DFT results

Compound; Symmetry; Case; Method; Remark; Result; measured
monoclinic Cd1 S1 Se2 Zn2; Cm; (0 1 0) face, 6.1 Å thick; HSE06+D3(BJ); -; electron affinity χ 3.6 eV; -
4H-carborundum; P63mc; (10-10) face, hydrogen-terminated film, 8.0 Å thick; PET-MAD-S 1.6+D3(BJ) (machine-learned potential); -; surface formation energy with respect to the bulk and H2 molecules 0.290 J m⁻²; -
BaSrAl2As2; Pm; neutral Ba vacancy, 24-atom cell, from the pure elements; DFT (PBE); doubtful: it includes the strain energy of another functional's geometry; E_form 2.2 eV; -
monoclinic Ga2 In2 S3 Se1; Pm; lead-on-indium substitution (Pb_In) (next to 1 Ga, 2 S and 1 Se), 1 out of 8; DFT (PBE); -; "net spin magnetic moment per cell 1 μB; largest atomic spin magnetic moment 0.150 μB"; -
NaCl-type lithium hydride; -; (0 0 1) face, 22.1 Å thick; DFT (r2SCAN); -; calculated energy band gap 2.9 eV; -
trigonal Br3 I3 La2; P3; neutral oxygen in an interstitial position (O_i), 24-atom cell, μ_i = μ_i(pure element); DFT (PBEsol); -; E_form -0.9 eV; -
monoclinic Al2 As4 In3 P1; Cm; (0 1 0) face, 4.2 Å thick; HSE03; -; electron affinity χ 3.4 eV; -
Mo1 Nb1 Re1 S6; -; neutral missing sulfur atom (v_S) (next to 2 Nb and 1 Re) in a sheet, 27-atom cell, μ_i = μ_i(pure element); PET-OMAD-S (machine-learned potential); -; E_form 2.3 eV; -
rock-salt TiN; Fm-3m; (001) surface, 10.5 Å film; DFT (PBEsol); -; workfunction 2.9 eV; TiN (Fm-3m): work function 3.74 eV (approximate value)
rhombohedral Bi1 Ge1 Te2; R-3m; -; BLYP; doubtful: it includes the strain energy of another functional's geometry; heat of formation 0.1 eV atom⁻¹; -
1T-hafnium(IV) sulfide; -; atomically thin sheet, thickness of 3 layers; DFT-LDA; -; electron affinity χ 5.5 eV; -
B1 caesium iodide; -; neutral cesium antisite on the iodine site (Cs_I), 32-atom host supercell; HSE06@PBE; -; "calculated width of the largest electronic gap close to E_F 3.990 eV; calculated E_gap (HOMO-LUMO) 0.618 eV"; undoped CsI (B2 (CsCl-type), Pm-3m): band gap 6.3 eV